crystal, system, method, remark, "core-level F 1s binding energy (from the vacuum level of the adsorbate-free surface, calibrated to one measured line) [eV]"
F/AlN(0001) at θ = 0.75 F per surface Al, "surface F atom (bonded to Al, and to Hf of the adsorbate; 0.2 Å below the adsorbate-free surface's top heavy atom; one of 2 alike) beside intact adsorbed Hf(NMe2)4, surface coverage 1.00 nm⁻²", PBEsol ΔSCF on r2SCAN+rVV10 geometries, "its lab check passed, but had no case like this; the slab has an unscreened polarization field; partly dissociated, with a bond stretched by over 18%; the slab's own field lowers the top's lines by roughly 0.55 eV against the substrate's; a bond of the surface opens", 692.18
bare β-Si3N4(0001), "F atom (bonded to Si of the surface; F-surface Si 1.59 Å; one of 3 alike) of reacted SF6 (split into F2S (on N) and 4 × F (on Si)), coverage 0.67 per nm²", HSE06 ΔSCF on r2SCAN+rVV10 geometries, "its lab check passed, but had no case like this; the surface is metastable, as it has a lower form; other products may be lower", 691.38
non-crystalline HfO2 carrying 6.7 fluorine atoms per nm² of surface, "F atom (bonded to Si, and to Hf of the surface; one of 3 alike) of intact adsorbed SiF4, surface coverage 0.84 nm⁻²", HSE06 ΔSCF on r2SCAN+rVV10 geometries, "its lab check passed, but had no case like this; one small patch, and a learned potential made the glass; the surface is metastable, as it has a lower form; a bond of the surface opens", 691.80
bare (101) surface of anatase TiO2, "F atom (in C4F6; bonded to C, and to Ti of the surface; F-C 1.38 Å, F-surface Ti 2.46 Å) of reacted hexafluorobutadiene (rearranged), surface coverage 0.86 nm⁻²", PBEsol ΔSCF on r2SCAN+rVV10 geometries, "its lab check passed, but had no case like this; other products may be lower", 693.29